First-principles data

ωB97M-V//ωB97X-D3(BJ) gives the gas-phase dissociation GaMe2(OH2)⁻ (in loosely held pieces) → GaMe2⁻ + H2O (remark: not checked against measurements) a dissociation energy D_0 of 0.46 eV. ωB97X-D3(BJ) predicts that the transition state of the gas-phase reaction CoCp(CO)2 + Si(NH2)4 → Co(NHSi(NH2)3)(CO)2 + CpH (triplet path; second reactant: a molecular model of an amino group; surface modeled: silicon nitride) (remark: another of the model's groups binds in the highest saddle, which may lie too low) has an interatomic distance R(H-C) of the incipient bond of 1.29 Å and a Mayer bond index for the forming H-C bond of 0.61. rev-vdW-DF2 predicts that OSiO adsorbed on Si-terminated NbSi2(10-12) (remark: this method missed its lab check) has a ΔEf (vs. H2O(g), SiH4(g), H2(g)) of -2.77 eV. unimolecular rate theory on r2SCAN-D4//PBE0-D3(BJ) gives gaseous Al(CH3CH(CH3)O)Cl2 (partial pressure 10 Pa in 100 Pa of N2) (remark: the same calculation in ωB97M-V missed its lab check on main-group rates) a log10 of the total rate of unimolecular breakdown in one step, in s⁻¹, at 100 °C of -4.1, a log10 of the total rate of unimolecular breakdown in one step, in s⁻¹, at 200 °C of -0.2, a log10 of the total rate of unimolecular breakdown in one step, in s⁻¹, at 300 °C of 2.5, a log10 of the total rate of unimolecular breakdown in one step, in s⁻¹, at 400 °C of 4.1 and a thermal decomposition temperature, defined by k = 0.01 s⁻¹ for total one-step unimolecular decomposition of 150 °C. r2SCAN on HSE06 geometries gives a Ge-for-Al substitution in alpha-Al2O3 [R-3c] (charge 0, spin 1/2, about C3 symmetry, nucleus: Al with 6 O at 1.84 to 1.98 Å, 2.85 Å from the atom with the most spin, mean of 3 alike) (remark: this charge is never the stable one) a ²⁷Al CQ of 1.84 MHz and a net spin within the atom's Voronoi cell of -0.001 electrons. r²SCAN gives an O atom (bonded to 1 In and 2 Ga; 2.83 Å from the defect) at an O vacancy (charge 0; the missing O was bonded to 3 In and 1 Ga; nearest metals In at 1.5 Å, In at 2.1 Å, Ga at 2.5 Å, In at 2.8 Å and Ga at 3.5 Å) in amorphous InGaZnO4 (a-InGaZnO4) (remark: not checked against measurements; a learned potential made the glass; with the core hole its sign may differ) an O 1s XPS binding energy shift (initial-state approximation) referenced to the mean of all O sites in the defect-free film of 0.27 eV and an initial-state oxygen 1s core-electron binding energy minus that of the same atom without the defect of 0.12 eV. r²SCAN gives a complex of F in an interstitial position and H in an interstitial position in zincblende SiGe [F-43m] (an ordered alloy, charge 0, C3v symmetry, local vibrational mode: the 5th highest of 5, in a phonon gap) a fraction of the mode's kinetic energy on a Si atom 1.70 Å from the defect's F atom of 0.40, a KE(defect F)/KE(mode) of 0.25, a fraction of the mode's kinetic energy on a Ge atom 1.58 Å from the defect's H atom of 0.15 and a displacement angle θ relative to ⟨111⟩ (defect F) of 0 deg. r²SCAN predicts that AlN (wurtzite), Y content 8.33% of cation sites (fully relaxed Al44Y4N48 supercell, one special quasi-random structure) (remark: the same calculation in r2SCAN+rVV10 missed its lab check) has a square of the thickness-mode electromechanical coupling factor kt of 8.4 %. rev-vdW-DF2 gives the elementary step CH3CNHCH3* + * → CH3CNHCH2* + H* on Ir(111) (remark: this method missed its lab check) an activation barrier relative to the adsorbed reactant of 0.95 eV. CCSD(T)//ωB97X-D3(BJ) gives the gas-phase dissociation GeH2Me → GeH2 + CH3 (remark: not checked against measurements) an energy required to break the bond at T = 0 K of 2.14 eV. RPBE ΔSCF on r2SCAN+rVV10 geometries predicts that an O atom (bonded to H and C, and to Rh of the surface) of intact adsorbed EtOH on adsorbate-free Rh (111) facet (adsorption density 1.01 nm⁻²) has a BE(O 1s) relative to the Fermi edge with single-line experimental calibration of 532.74 eV. r2SCAN+rVV10 predicts that the reaction O-H* + AlMe3 → O-AlMe2* + CH4 (AlMe3 = trimethylaluminium) at a full inhibitor layer of acetic acid (bound by AcOH + OH* → C2H3O2* + H2O; 3.4 per nm²), less one molecule per cell, on amorphous SiO2 with 4.1 OH per nm² (1.45 nm² cell) (remark: one patch of a glass that a learned potential made; the slab has a lower form) has a reacting H···C separation at the transition state of 1.58 Å, a reacting Al···O separation at the transition state of 1.92 Å, a reacting O···H separation at the transition state of 1.12 Å and a reacting Al···C separation at the transition state of 2.09 Å. GGA-PBEsol predicts that a perovskite superlattice with SrTiO3 and BaTiO3 layered parallel to the (111) plane (2 and 2 cation planes in turn, stress-free, space group Cm, pseudocubic axes a ≤ b ≤ c, single domain at 0 K and fixed strain) (remark: the same calculation in r2SCAN+rVV10 missed its lab check; the cell is polar, so this may be a frozen ferroelectric's response; omits the quantum motion that keeps real SrTiO3 non-polar) has a mean static dielectric constant ε0 of 113, an out-of-plane static relative permittivity of 120, an εa(0) of 127, a static dielectric tensor component εbb of 119 and a static dielectric constant along c of 92.3. DD-r2SCAN gives a complex of a N monovacancy and a Si monovacancy in β-Si3N4 [P6_3/m] (N site with 3 Si ligands, mean bond length 1.73 Å, net spin moment 1 μB when the charge is 0 and 0 μB when it is -1, metastable geometry at charge -1) (remark: such values missed their lab check) a photoluminescence linewidth at 0 K for recombination of a conduction-band electron with the defect in charge state 0 of 0.64 eV and an emission FWHM at 0 K for hole capture in charge state -1 of 0.54 eV. optB88-vdW//r2SCAN+rVV10 predicts that the reaction [C5HF6O2]* + HfCp(NMe2)3 → NMe2* + [C5HF6O2]Hf(C5H5)(NMe2)2* (HfCp(NMe2)3 = (cyclopentadienyl)tris(dimethylamido)hafnium) at a full inhibitor layer of hexafluoroacetylacetone (enol) (bound by Hhfac + OH* → C5HO2F6* + H2O; 2.5 per nm²), less one molecule per cell, on amorphous HfO2 with 6.7 OH/nm² (1.19 nm² supercell) (remark: not checked against measurements; one patch of a glass that a learned potential made; the reference layer relaxed to a lower form) has a reaction energy from the separated reactants to the adsorbed products of -0.43 eV. optB88-vdW//rev-vdW-DF2 predicts that SiCl2N(CH3)2* dissociation to SiClN(CH3)2* + Cl* on Si-terminated IrSi(011) (cell axes ordered b < a < c) (remark: not checked against measurements) has an energy of reaction with all species adsorbed separately of -0.47 eV. transition-state theory on r2SCAN+rVV10 (no better than guessing on published processes) predicts that the initial uptake of HfCl4 after the inhibitor pyridine (100 Pa; a layer with a one-molecule gap in each cell wherever it stays) on bare Cu(111) versus β-Si3N4(0001) with 6.0 OH and 6.0 NH per nm² (precursor gas at 10 Pa) (remark: this method missed its lab check on sticking probabilities; first steps on ideal surfaces, not a film's selectivity; the limits are for a further step that takes 1 s or no time; the slab has a lower form; this approach missed its lab check on selectivity; uptake on Cu(111) is rough; uptake on hydroxylated Si3N4 may be too low) has a lower bound on log₁₀(r_Cu(111)/r_Si3N4) for hydroxylated Si3N4 at 150 °C of -7.9, a lower bound on log₁₀(r_Cu(111)/r_Si3N4) for hydroxylated Si3N4 at 250 °C of -9.4, a lower bound on log₁₀(r_Cu(111)/r_Si3N4) for hydroxylated Si3N4 at 350 °C of -0.9, an upper bound of log10 of the Cu(111)-to-hydroxylated-Si3N4 uptake-rate ratio at 150 °C of 6.8, an upper bound of log10 of the Cu(111)-to-hydroxylated-Si3N4 uptake-rate ratio at 250 °C of 6.5 and an upper bound of log10 of the Cu(111)-to-hydroxylated-Si3N4 uptake-rate ratio at 350 °C of 6.2. transition-state theory on rev-vdW-DF2//r2SCAN+rVV10 gives the reaction Hf(NEtMe)4 → C12H31HfN4* + H* (by C-H scission; Hf(NEtMe)4 = tetrakis(ethylmethylamido)hafnium) at a full inhibitor layer of butanal (bound by butanal → C4H7O* + ½ H2; 3.8 per nm²) on bare (0001) face of ruthenium (1.57 nm² supercell, gas pressure 10 Pa) (remark: not checked against measurements; an unconfirmed saddle; the inhibitors move aside, over an unknown barrier; with estimated vibrations) an Arrhenius activation energy for reaction from the adsorbed state (250 °C) of 1.14 eV, a log10 of the rate constant from the adsorbed state in s⁻¹ at 250 °C of -1.2, a decadic logarithm of the reverse reaction rate constant, k in s⁻¹, at 250 °C of 9.9 and a base-10 logarithm of the reactive sticking coefficient, 250 °C of -16.2. r2SCAN-D4//ωB97X-D3(BJ) predicts that the gas-phase dissociation TeH(SiMe3) → TeH + SiMe3 (remark: not checked against measurements) has an energy required to break the bond at T = 0 K of 2.78 eV. PW6B95-D3(BJ)//ωB97X-D3(BJ) gives the gas-phase abstraction pathway from MoCl4 + H to MoCl3 + HCl (remark: the same calculation in ωB97M-V missed its lab check on transition metals' reaction enthalpies) a ΔHr(T = 298 K) of -89.7 kJ/mol. RPBE predicts that Cl substituting for Ti at the coincidence interface of C54 TiSi2(001) with Ti-terminated TiN(111) (solute coverage of one atom per 1.38 nm², surface unit cells matched 7:19, relative rotation 4.2°, -3.1% and -3.6% strain on TiN, a < b < c setting) (remark: the same calculation in r2SCAN missed its lab check; an idealized interface, with no sites tried inside the TiN; the host has moments that may be an artifact; the interface was relaxed in a higher electronic state; the conductor would break within itself first) has a ΔW_sep per solute atom (Rice-Wang), solute on the TiN fracture surface, negative for embrittlement of -3.90 eV. r2SCAN with HSE06 band edges gives a C-for-Mg substitution in MgAl2O4 spinel (atoms exchanged with reservoirs of the pure elements) (remark: not checked against measurements) a defect formation energy with EF halfway between the VBM and CBM of 7.90 eV and a favoured charge state with the Fermi energy at the middle of the band gap of 2 e. r²SCAN gives a complex of a single vacancy and F in an interstitial position in diamond cubic Si (minimum-energy configuration at every charge state) a P_min (q = 0), lowest principal value of the elastic dipole tensor Pij (P > 0 for expansion) of -14.5 eV, a middle principal value of the elastic dipole tensor Pij at q = 0 (positive = expands the crystal) of 0.8 eV and a highest principal component of the elastic dipole tensor, P_max (charge state 0, positive for expansion of the host) of 7.0 eV. scalar-relativistic MP2 predicts that an isolated pair of neutral O and I atoms (lowest electronic state found, relative to the separate atoms) (remark: not checked against measurements) has an E_int at R = 0.2 Å of 7808.9 eV, an E_int at R = 0.25 Å of 4813.6 eV, an E_int at R = 0.3 Å of 3172.3 eV, an E_int at R = 0.35 Å of 2211.7 eV, an E_int at R = 0.4 Å of 1594.7 eV and an E_int at R = 0.45 Å of 1163.8 eV.